Q: What does r2SCAN give for a Zn atom (bonded to 5 O; to 6 O without the defect; 3.80 Å from the defect) at interstitial H (charge +1; as a hydroxyl; nearest metals Zn at 2.5 Å, In at 2.6 Å, Ga at 3.0 Å, In at 3.0 Å and In at 3.2 Å) in amorphous-phase InGaZnO4 (remark: such values missed their lab check; a learned potential made the glass; includes a lasting rearrangement of the glass)?
A: The ⁶⁷Zn quadrupolar coupling constant C_Q is 20.5 MHz and the quadrupolar asymmetry is 0.86.

Task: estimate the HSE06 on r2SCAN geometries result for a Zn atom (bonded to 4 O; 3.75 Å from the defect) at interstitial H (charge -1; as H on metal; nearest metals Ga at 1.6 Å, Zn at 2.0 Å, In at 2.7 Å, Zn at 3.0 Å and Zn at 3.3 Å) in amorphous oxide with a metal composition of In:Ga:Zn = 4:2:3 (remark: such values missed their lab check; a learned potential made the glass; usually not the lowest form at this charge).
Answer: ⁶⁷Zn quadrupolar coupling constant C_Q 22.6 MHz

Task: estimate the r2SCAN result for a Zn atom (bonded to 4 O; 2.98 Å from the defect) at interstitial H (charge -1; as a hydroxyl; nearest metals Zn at 2.0 Å, Zn at 2.2 Å, Zn at 2.6 Å, In at 2.6 Å and Zn at 2.7 Å) in amorphous In-Zn oxide (In:Zn = 1:3) (remark: such values missed their lab check; a learned potential made the glass; it may ionize in a larger cell; metals trap two of the electrons, and in HSE06 such forms are almost never as stable as charge +1).
Answer: ⁶⁷Zn quadrupolar coupling constant C_Q 32.8 MHz and quadrupolar asymmetry 0.44

Q: What does r2SCAN give for a Zn atom (bonded to 4 O; 2.70 Å from the defect) at interstitial H (charge +1; as a hydroxyl; nearest metals Zn at 2.5 Å, Zn at 2.7 Å, In at 2.7 Å, Zn at 2.7 Å and Ga at 2.8 Å) in amorphous In-Ga-Zn oxide (In:Ga:Zn = 1:3:6) (remark: such values missed their lab check; a learned potential made the glass; includes a lasting rearrangement of the glass)?
A: The ⁶⁷Zn quadrupolar coupling constant C_Q is -21.7 MHz and the quadrupolar asymmetry is 0.51.

Task: estimate the LAK on r2SCAN geometries result for a Zn atom (bonded to 4 O; 2.66 Å from the defect) at interstitial H (charge -1; as a hydroxyl; nearest metals In at 2.5 Å, Zn at 2.7 Å, Zn at 2.7 Å, Zn at 2.7 Å and Zn at 2.7 Å) in amorphous oxide with a metal composition of In:Ga:Zn = 1:1:4 (remark: such values missed their lab check; a learned potential made the glass; metals trap two of the electrons, and in HSE06 such forms are almost never as stable as charge +1; includes a lasting rearrangement of the glass; the sign means little, as η is near 1).
Answer: ⁶⁷Zn quadrupolar coupling constant C_Q -22.7 MHz

Task: estimate the r2SCAN result for a Zn atom (bonded to 4 O and 1 H; to 4 O without the defect; 1.74 Å from the defect) at interstitial H (charge -1; as H on metal; nearest metals Ga at 1.7 Å, Zn at 1.7 Å, Ga at 2.5 Å, Zn at 2.7 Å and Ga at 3.0 Å) in amorphous oxide with a metal composition of In:Ga:Zn = 1:2:1 (remark: such values missed their lab check; a learned potential made the glass; usually not the lowest form at this charge; includes a lasting rearrangement of the glass; the sign means little, as η is near 1).
Answer: ⁶⁷Zn quadrupolar coupling constant C_Q 11.1 MHz and quadrupolar asymmetry 0.94

Task: estimate the LAK on r2SCAN geometries result for a Zn atom (bonded to 3 O at 1.92 to 2.08 Å) in amorphous oxide with a metal composition of In:Ga:Zn = 1:1:2 (defect-free, quenched sample 2) (remark: such values missed their lab check; a learned potential made the glass).
Answer: ⁶⁷Zn quadrupolar coupling constant C_Q 31.7 MHz